DFT results

r²SCAN gives tetragonal CoLiBr$_4$ (I$\bar{4}$, no. 82) an E$_f$ of -1.0 eV per atom. r²SCAN gives rhombohedral LaK$_2$RbBr$_6$ (R3, no. 146) ((0001)-plane biaxial strain: -0.5%) a strain component in the direction normal to (0001) of 0.733 %. GGA-PBEsol predicts that tetragonal In$_3$AuAs$_2$Te$_2$ (P$\bar{4}$m2, no. 115) has a B$_0$ of 52 GPa. r²SCAN gives hexagonal Ga$_3$AlAg$_6$Sr$_2$ (P$\bar{6}$m2, no. 187) a frequency of the lowest Γ-point optical mode (negative values denote imaginary frequencies) of 57.45 cm-1. PBE0 predicts that B2 KH (+2.4% (001) biaxial strain, out-of-plane dimension fixed) has a frequency of the lowest Γ-point optical mode (negative values denote imaginary frequencies) of 342.5 cm-1. GGA-PBEsol predicts that tetragonal CdGeAs$_2$ (P$\bar{4}$m2, no. 115) has a B$_0$ of 59 GPa. In experiments on CdGeAs2 (I-42d), the bulk modulus is 69.7 GPa. r²SCAN predicts that orthorhombic RbTe (Pbam, no. 55) (remark: without LO-TO splitting) has a top zone-centre optical mode of 165 cm-1. r2SCAN+SOC predicts that rhombohedral Cu$_3$Ir$_4$ (R3, no. 146) (at 20 GPa) has an average DOS within approximately ±0.2 eV of the Fermi level of 0.822 states/eV per atom. r²SCAN predicts that MgTiN2 (Pmmn) (remark: doubtful) has an electron effective mass m* of 0.43 m₀. PET-OMAD-S+D3(BJ) (machine-learned potential) gives MgHg6Se5Te2 (R3m) (-0.8% biaxial strain in the (0001) plane) a strain energy of 0.827 meV per atom and a ⟨σ$_∥$⟩ (tension positive) of -0.587 GPa. optPBE-vdW predicts that stannite Cu2HgGeS4 (I-42m) (+3.38% shear strain between [001] and [110]) has a calculated energy gap of 0.0 eV. In experiments on unstrained Cu2HgGeS4 (high-temperature orthorhombic, Pmn21), the band gap is 1.6 eV. GGA-PBEsol gives AgLiSn2Br6 (R3) a hole eff. mass (directional harmonic avg.) of 2.667 m₀, a VRH shear modulus G of 4.09 GPa, a modulus of elasticity (Hill average) of 11.52 GPa, a c$_{11}$ of 27.34 GPa and a c$_{12}$ of 20.97 GPa. HSE predicts that NiAs-type BaO (P63/mmc) (-3% biaxial strain in the (11-20) plane, other dimensions held) has a calculated energy gap of 3.8 eV. Experiment gives unstrained BaO (phase not stated) a band gap of 3.98 eV (2 K, direct, at X). G0W0+BSE gives rhombohedral ZrBaO$_3$ (R$\bar{3}$c, no. 167) a BSE refractive index at 589 nm of 2.186. PBEsol+DMFT gives tetragonal Pt$_4$Nb (I4/m, no. 87) a calculated energy gap of 0.0 eV. PET-MAD-S 1.6 (machine-learned potential) predicts that cubic AuRb$_2$Br (Fm$\bar{3}$m, no. 225) has an atomic volume of 36 A^3/atom. GGA-PBEsol predicts that tetragonal GaInZn (P4/nmm, no. 129) has a B$_0$ of 53 GPa. r²SCAN gives Ti2GeC (R-3m) a calculated energy gap of 0.0 eV. Measurements on Ti2GeC (P63/mmc) find a band gap of 0 eV (a metal, no gap). HSE gives rhombohedral TaScMg$_2$O$_6$ (R3, no. 146) ((0001)-plane biaxial strain: +0.75%) a calculated minimum direct band gap of 6.243 eV. MACE-MPA-0 (machine-learned potential) gives Zn4Al3GaP4O4 (P1) an E$_f$ of -1.1 eV per atom. rVV10 gives triclinic Hf$_2$Cl$_4$I$_3$Br (P1, no. 1) an atomic volume of 33 A^3/atom. PET-OMat-S (machine-learned potential) predicts that orthorhombic ZnZr$_3$ (Pmmm, no. 47) has an E$_f$ of -0.1 eV per atom. r²SCAN gives monoclinic V$_2$SrO$_6$ (C2/m, no. 12) a frequency of the lowest Γ-point optical mode (negative values denote imaginary frequencies) of 86.65 cm-1, a mean high-frequency relative permittivity of 4.556 and a long-wavelength index of refraction (isotropic average) of 2.135. SevenNet-0 (machine-learned potential) predicts that orthorhombic Mo$_3$TiCN (Imm2, no. 44) has an atomic volume of 13 A^3/atom. HISS predicts that cubic In$_2$Ni$_6$N (Fm$\bar{3}$m, no. 225) (remark: without LO-TO splitting) has a top zone-centre optical mode of 574 cm-1. r²SCAN predicts that C15 LaCo2 (Fd-3m) (remark: without LO-TO splitting) has a top zone-centre optical mode of 211 cm-1. AM05 gives tetragonal AgBaPO$_4$ (I$\bar{4}$, no. 82) a mean high-frequency relative permittivity of 2.844, a long-wavelength index of refraction (isotropic average) of 1.686 and a n$_e$ − n$_o$ of -0.033. r²SCAN predicts that tetragonal RuTa$_3$ (P4/mmm, no. 123) has a unit-cell edge length a of 3.201 angstrom, a unit cell dimension c of 6.560 angstrom, a density ρ of 15.91 g/cc, an average nearest-neighbor distance of 2.781 angstrom and a closest interatomic contact involving ruthenium of 2.766 angstrom. rSCAN predicts that tetragonal AlZr$_2$ (I4/mcm, no. 140) (uniaxial strain ∥ [100]: +4.5%) has an average DOS within approximately ±0.2 eV of the Fermi level of 1.126 states/eV per atom. GGA-PBEsol gives rhombohedral GaNiAuBa (R3m, no. 160) a ρ × λ (directional average) of 13.67 10⁻¹⁶ Ω m², a ρλ perpendicular to the c-axis of 10.86 10⁻¹⁶ Ω m², a ρλ along the c-axis of 28.42 10⁻¹⁶ Ω m², a ν$_H$ of 0.396, an isotropic aggregate V$_P$ of 3.087 km s⁻¹ and a polycrystalline transverse sound velocity of 1.283 km s⁻¹. PET-MAD-S 1.6 (machine-learned potential) gives orthorhombic Zr$_2$HfLu (Cmmm, no. 65) a frequency of the lowest Γ-point optical mode (negative values denote imaginary frequencies) of 47.19 cm-1. EAM (force field) gives trigonal Ag$_2$Cu$_3$Ni (P$\bar{3}$m1, no. 164) a c$_{44}$ of 29.56 GPa, a ν$_H$ of 0.377, an isotropic aggregate V$_P$ of 4.113 km s⁻¹, a polycrystalline transverse sound velocity of 1.828 km s⁻¹ and a Debye characteristic temperature from elastic data of 255.2 K.